Computed values

According to r2SCAN on r2SCAN+rVV10 geometries, a surface Rh atom (bonded to 9 Rh, and to Cl and Si of the adsorbate; 0.1 Å above the adsorbate-free surface's top heavy atom) beside reacted SiH2Cl2 (split into Cl2Si (on Rh) and 2 × H (on Rh)) on pristine Rh(111) (coverage 1.01 × 10¹⁴ cm⁻²) (remark: other products may be lower) has an initial-state Bader charge of Rh (no core hole) of 0.04 e and a Q_Bader of Rh (final state, incl. core-hole charge) of -0.07 e.